Computed values

According to r²SCAN+SOC, Re_{Pt} in A15 Cr₃Pt (#223) (12.5% Re-doped) has a density of states within about 0.4 eV of the Fermi level of 1.241 states/eV per atom.
According to DFT (r2SCAN), V_{N}[0] (next to 4 Nb and 2 Ti) in CN₂NbTi₂ (#107) (periodic cell with 54 atoms) has a density of states within about 0.4 eV of the Fermi level of 0.350 states/eV per atom.
According to r²SCAN+SOC, ZrPd5Zn4 (P4/mmm) has a density of states within about 0.4 eV of the Fermi level of 0.408 states/eV per atom.
According to hybrid DFT (HSE06), Pt_{Ga}[0] (5-fold site) in Ga₃La₂Pt₄Si (#115) (periodic cell with 30 atoms) has a density of states within about 0.4 eV of the Fermi level of 0.446 states/eV per atom.
At the SOGGA level, B₄Ta₂Ti (#71) shows a density of states within about 0.4 eV of the Fermi level of 0.192 states/eV per atom.
According to HSEsol, a neutral Ga vacancy (next to 2 Ga) in La3Ga3Al (P-1) (28-atom cell) has a density of states within about 0.4 eV of the Fermi level of 0.618 states/eV per atom.
According to DFT (LDA), C₂InSeZr₄ (#187) has a density of states within about 0.4 eV of the Fermi level of 0.262 states/eV per atom.
According to DFT-PBEsol, C₂Nb₂Ti (#15) has a density of states within about 0.4 eV of the Fermi level of 0.512 states/eV per atom.